Simulation summary

MS-PBEl gives V8SeS3 [I4mm] (remark: doubtful: it includes the strain energy of another functional's geometry) a ΔE_mix vs. P4/nmm V2Se and P4/nmm V2S of -0.986 meV/atom.

MACE-MPA-0 (machine-learned potential) gives V8Se3S [I4mm] (remark: doubtful: it includes the strain energy of another functional's geometry) a ΔE_mix vs. P4/nmm V2Se and P4/nmm V2S of -0.778 meV/atom.